Simulation summary

| compound | space group | case | theory | result |
|---|---|---|---|---|
| Hf4AgIn3 | I4/mmm | +2% (100) biaxial strain | PBEsol | calculated band gap 0.0 eV |
| Sc2Bi2Sb2Te9 | Cm | - | PET-MAD-S 1.6+D3(BJ) (machine-learned potential) | bulk modulus 27 GPa |
| AuAgO2 | R-3m | on the lattice of ScAgO2 | mBEEF | density of states within about 0.2 eV of the Fermi level 0.618 states/eV per atom; mean Fermi velocity 2.401 10⁵ m/s |
| MgY3Ga2 | P4/mmm | - | vdW-DF-cx | density of states within about 0.2 eV of the Fermi level 0.633 states/eV per atom |
| SnGeSeTe | R3m | -2% (10-10) biaxial strain | PBEsol | volume 26 Å³ per atom |
| PbGe3Te4 | R3m | at 1 GPa | HSE06 | volume 29 Å³ per atom |
| C3H3BrN2O3 | P21/m | -1% biaxial strain in the (001) plane | LDA | electron effective mass 4.56 electron masses |
| Co4NiAl5 | P4/mmm | - | HSE06 | formation energy -0.5 eV per atom |